Computed values

[r2SCAN+U] Ti2V2O7 [C2/m]: first-neighbor distance r(Ti–O) = 1.77 Å, first-neighbor distance r(V–O) = 1.98 Å
[HSE06] CuMg2(PO4)2 [P-1], (0 1 0) face, top layer a half-occupied layer of Cu, then O, from the bulk band edges: VBM depth below vacuum = 8.16 eV